| Crystal | System | Functional | Remark | A_iso(¹⁷O) [MHz] | ¹⁷O hyperfine principal value (smallest in magnitude) [MHz] | ¹⁷O hyperfine coupling A_yy (intermediate-magnitude principal value) [MHz] | Largest-magnitude ¹⁷O A-tensor principal component [MHz] |
|---|---|---|---|---|---|---|---|
| amorphous InGaZnO4 (cooled at 270 K/ps) | O atom (neighbours Ga at 1.84 Å (which has 4 O), In at 2.09 Å (4 O), In at 2.17 Å (5 O); 3.3 Å from the defect) at an O vacancy holding one H (charge 0; as H on metal; the missing O was bonded to 2 In, 1 Ga and 1 Zn; nearest metals In at 2.1 Å, Zn at 2.2 Å, In at 2.3 Å, Ga at 3.2 Å and Ga at 3.4 Å) | LAK on r²SCAN geometries | not checked against measurements; a learned potential made the glass; it may ionize in a larger cell; this form is never the stable one in HSE06 | -109 | -96.0 | -96.0 | -136 |